{"formula": "gaseous BN⁺", "case": "quartet, cation of: boron mononitride", "xc": "ωB97X-D3(BJ)", "B Hirshfeld charge [e]": 0.79, "N Hirshfeld charge [e]": 0.21, "Hirshfeld spin population ρ_spin(B)": 1.26, "Hirshfeld spin population ρ_spin(N)": 1.74}
{"formula": "the reaction CH3N(CH)CH2CN(CH)CH3* → CH3N(CH)CCH2* + CH3NCH* on Al/Co-terminated CoAl(110)", "xc": "harmonic transition-state theory on rev-vdW-DF2", "remark": "this method missed its lab check on barriers", "log10 of the forward rate constant in s⁻¹ at 200 °C": 8.1, "log10 of the forward rate constant in s⁻¹ at 300 °C": 9.0, "log10 of the forward rate constant in s⁻¹ at 400 °C": 9.6, "log10 of the site-normalized backward rate constant in s⁻¹ at unit coverages, 300 °C": -1.2}
{"formula": "gas-phase dissociative electron attachment e⁻ + LaCl2(SMe) → LaCl(SMe) + Cl⁻", "xc": "PBE0-D3(BJ)//ωB97X-D3(BJ)", "remark": "not checked against measurements", "thermochemical threshold E_th(0 K) [eV]": 1.75}
{"formula": "amorphous InGaZnO4", "case": "In atom (bonded to 5 O; to 6 O without the defect; 3.60 Å from the defect) at an O vacancy (charge +2; the missing O was bonded to 2 In and 2 Zn; nearest metals Zn at 2.2 Å, In at 2.4 Å, In at 2.4 Å, Ga at 3.0 Å and Zn at 3.5 Å)", "xc": "HSE06 on r²SCAN geometries", "remark": "such values missed their lab check, which had only other elements; a learned potential made the glass; includes a lasting rearrangement of the glass", "quadrupole coupling constant C_Q of ¹¹⁵In [MHz]": 249}
{"formula": "CH2CHI* on Pt(111)", "xc": "rev-vdW-DF2", "remark": "this method missed its lab check", "E_ads (negative if bound) [eV]": -2.21, "formation energy E_f with respect to gaseous CH4, HI and H2 [eV]": 0.66}
{"formula": "β-Si3N4(0001) with 6.0 NH2/nm² and 6.0 NH/nm²", "case": "band of the wag of NH2 bonded to Hf and Si (the higher in wavenumber of 2 such; one mode per cell) at the reacting site after the step N-H* + Hf(OMe)4 → N-Hf(OMe)3* + MeOH, 1.5 nm² cell", "xc": "rev-vdW-DF2", "remark": "such values missed their lab check in r2SCAN+rVV10; the product may have lower forms", "ν̃_harm [cm-1]": 871}
{"formula": "gas-phase dissociative ionization e⁻ + Ga(NMe2)2 → Ga(NMe2)⁺ + NMe2 + 2 e⁻", "xc": "ωB97M-V//ωB97X-D3(BJ)", "remark": "not checked against measurements", "thermochemical threshold E_th(0 K) [eV]": 8.32}
{"formula": "gaseous YO(OH)", "case": "name: hydroxooxoyttrium", "xc": "ωB97X-D3(BJ)", "Y Hirshfeld charge [e]": 0.99, "Hirshfeld (stockholder) charge of the terminal O directly attached to the central Y [e]": -0.65, "charge on the hydroxy group from Hirshfeld population analysis [e]": -0.35}
{"formula": "SiO2 on Si0.75Ge0.25(001) strained to Si", "case": "Si dangling bond (backed by two Si and one Ge, a centre of the Pb family) near the interface, 0.9 Å into the Si0.75Ge0.25 from interface 1, total charge +1, reaction: Si-H + H in a bond of the channel → bare Si + H2", "xc": "r2SCAN", "remark": "one path at one site in one model; a lower spin state wasn't relaxed; the same calculation in HSE06 missed its lab check", "energy of the transition state measured from the separated neutral dangling bond, H2 gas molecule and hole at the top of the Si0.75Ge0.25 valence band [eV]": 1.11, "energy of the final state with respect to the bare neutral dangling bond, a free H2 molecule and a hole at the Si0.75Ge0.25 valence band maximum [eV]": 0.34}
{"formula": "short-circuited capacitor of tetragonal P4mm PbTiO3(001) with Ir-terminated IrAl(001) electrodes", "case": "16 cation planes thick, ending in TiO2 below and PbO above, CsCl-type IrAl strained to fit the film, abrupt single-domain model, polarized away from the top interface, planes counted from the interface that the polarization points away from", "xc": "r²SCAN+rVV10", "remark": "not checked against measurements; the electrode is strained by up to 8.3%", "mean cation Bader charge q_Bader in cation plane 13 [e]": 1.43, "mean cation Bader charge q_Bader in cation plane 14 [e]": 2.29, "mean cation Bader charge q_Bader in cation plane 15 [e]": 1.43, "mean cation Bader charge q_Bader in cation plane 16 [e]": 2.03}
{"formula": "α-Al2O3", "sg": "R-3c", "case": "vacancy of O next to a vacancy of O, charge +1, spin 1/2, about Ci symmetry, nucleus: O with 4 Al at 1.85 to 2.00 Å, 1.95 Å from the atom with the most spin, mean of 2 alike", "xc": "PBEsol on HSE06 geometries", "isotropic hyperfine parameter a for ¹⁷O [MHz]": -19.2, "axial component of the ¹⁷O hyperfine tensor, (A∥ − A_iso)/2 [MHz]": -3.31, "quadrupolar coupling constant χ of oxygen-17 [MHz]": 2.69, "∫(ρ↑ − ρ↓) dV over the atom's Voronoi cell [electrons]": 0.023}
{"formula": "amorphous SiO2 with 4.1 OH per 100 Å² of surface", "case": "reaction [C2H3O2]* + Hf(NO3)4 → NO3* + [C2H3O2]Hf(NO3)3 at a full inhibitor layer of acetic acid (bound by AcOH + OH* → C2H3O2* + H2O; 3.4 per nm²), less one molecule per cell,, 1.45 nm² cell", "xc": "HSE06-D3(BJ)//r²SCAN+rVV10", "remark": "not checked against measurements; one patch of a glass that a learned potential made; the slab has a lower form", "transition-state energy relative to the separated reactants [eV]": 0.98, "activation barrier from the adsorbed state [eV]": 2.22, "E(adsorbed products) − E(separated reactants) [eV]": -0.27, "overall reaction energy, separated reactants to separated products [eV]": 0.21}
{"formula": "reaction Rh(acac)* → Rh(CH3C(O)CHC(CH2)O)* + H* on Si-terminated MnP-type RhSi(011) (axes b < a < c)", "case": "acac: acetylacetonate", "xc": "harmonic transition-state theory on RPBE//rev-vdW-DF2", "remark": "the barrier may be too low, as DFT didn't follow the whole path", "log10 of the forward rate constant in s⁻¹ at 200 °C": 8.6, "log10 of the forward rate constant in s⁻¹ at 300 °C": 9.5, "log10 of the forward rate constant in s⁻¹ at 400 °C": 10.0, "log10 of the site-normalized backward rate constant in s⁻¹ at unit coverages, 300 °C": 12.6}
{"formula": "hydroxylated monoclinic HfO2(-111) surface (2.3 terminal OH/nm², 2.3 bridging OH/nm²)", "case": "surface O atom (bonded to 2 H and Hf; donating an H bond to Cl; 0.2 Å above the adsorbate-free surface's top heavy atom) beside intact adsorbed BCl3, coverage 0.76 per nm²", "xc": "PBEsol ΔSCF on r²SCAN+rVV10 geometries", "remark": "its lab check passed, but had no case like this; a bond of the surface opens", "O 1s BE (vs. E_vac of the adsorbate-free surface, one-point calibration to experiment) [eV]": 539.21, "XPS chemical shift of O 1s from the substrate component [eV]": 3.87}
{"formula": "AlHF2(ads) → AlF2(ads) + H(ads) on the Ru(0001) surface", "xc": "harmonic transition-state theory on optB88-vdW//rev-vdW-DF2", "remark": "the same calculation in rev-vdW-DF2 missed its lab check on barriers", "log10 of the forward rate constant in s⁻¹ at 200 °C": 13.0, "log10 of the forward rate constant in s⁻¹ at 300 °C": 13.1, "log10 of the forward rate constant in s⁻¹ at 400 °C": 13.1, "log10 of the site-normalized backward rate constant in s⁻¹ at unit coverages, 300 °C": 13.0, "log10 of the probability of reaction per surface impingement from the gas at 300 °C": 0.0}
{"formula": "elementary step *COH → *CO + *H on the Ni/Si-terminated (010) facet of NiSi in the cell setting with b < a < c", "xc": "harmonic transition-state theory on rev-vdW-DF2", "remark": "this method missed its lab check on barriers", "log10 of the forward rate constant in s⁻¹ at 200 °C": 9.0, "log10 of the forward rate constant in s⁻¹ at 300 °C": 9.6, "log10 of the forward rate constant in s⁻¹ at 400 °C": 10.0, "log10 of the site-normalized backward rate constant in s⁻¹ at unit coverages, 300 °C": 1.6}
{"formula": "the aqueous conversion of [Mg(NH2OH)(OH)(H2O)4]⁺ (octahedral, singlet, ligand bound by 1 amine N, protonated at O on N) to [Mg(NH2OH)(OH)(H2O)3]⁺ (trigonal bipyramidal, singlet, ligand bound by 1 amine N, protonated at O on N)", "case": "balanced by liquid water; ligand, in any protonation state: hydroxylamine", "xc": "PBE0-D3(BJ)/SMD//B3LYP-D4 with no outer waters", "remark": "not checked against measurements", "change in standard Gibbs free energy at 25 °C [kJ mol⁻¹]": 17.3}
{"formula": "reaction IrO2(OH)(g) + e⁻ → IrO2⁺(g) + OH(g) + 2e⁻", "xc": "ωB97M-V//ωB97X-D3(BJ)", "remark": "not checked against measurements", "thermochemical threshold E_th(0 K) [eV]": 14.07}
{"formula": "clean CoSi2(111) with the surface stacking sequence Si/Co/Si", "case": "F atom (bonded to C; one of 6 alike) of intact adsorbed hexafluoroacetylacetone (enol), coverage 0.91 per nm²", "xc": "RPBE ΔSCF on r²SCAN+rVV10 geometries", "remark": "not checked against measurements", "core-level F 1s binding-energy shift (relative to F bonded to C in gaseous Hhfac, 1.34 Å from its heavy neighbour, after adding the adsorbate-free surface's work function) [eV]": -2.07}
{"formula": "O_i in a-Ga-Zn-O (Ga:Zn = 1:2)", "case": "charge -1, with O bonded to Ga at 1.86 Å, Zn at 1.93 Å", "xc": "r2SCAN", "remark": "a learned potential made the glass; a lower form of another sort isn't counted", "atoms-in-molecules (AIM) charge on that oxygen atom [e]": -1.02}
{"formula": "3C-silicon carbide", "sg": "F-43m", "case": "B_C-H_i complex, in its lowest form at each charge", "xc": "r2SCAN", "remark": "not checked against measurements", "lowest principal elastic dipole moment at charge +1 and E_F = E_v (positive sign: defect expands the lattice) [eV]": 4.2, "elastic dipole P_mid (intermediate eigenvalue, positive for outward expansion of the crystal), charge +1, E_F = VBM [eV]": 8.1, "largest principal value of the elastic dipole tensor in charge state +1 with the Fermi level at the VBM (positive for lattice expansion) [eV]": 14.4}
{"formula": "decomposition of chemisorbed or physisorbed Al(CH3)I2 to surface-bound Al(CH3)I and I on Al/Sc-terminated Al3Sc(111)", "xc": "rev-vdW-DF2", "remark": "this method missed its lab check", "activation energy from the adsorbed reactant [eV]": 0.04, "transition-state energy referenced to the vapour-phase reactant [eV]": -2.18}
{"formula": "strontium and tin co-doped GaN, hexagonal BN-like polymorph with planarity enforced, 8.33% and 8.33% of cation sites respectively", "case": "stress-free, one quasi-random Ga40Sr4Sn4N48 cell", "xc": "r²SCAN+rVV10", "mean Bader charge on Ga atoms [e]": 1.66, "mean Bader charge on Sr atoms [e]": 1.42, "mean Bader charge on Sn atoms [e]": 2.13, "mean Bader charge on N atoms [e]": -1.68}
{"formula": "clean TiN(100) surface", "case": "surface Ti atom (bonded to 5 N, and to Cl of the adsorbate; 0.1 Å above the adsorbate-free surface's top heavy atom) beside reacted ClF3 (split into Cl (on Ti) and 3 × F (on Ti)), coverage 0.86 per nm²", "xc": "RPBE ΔSCF on r²SCAN+rVV10 geometries", "remark": "its lab check passed, but had no case like this; its calibration, in a metal, may not carry over; other products may be lower", "Ti 2p3/2 binding energy (referenced to the Fermi level, calibrated to one measured line) [eV]": 455.33}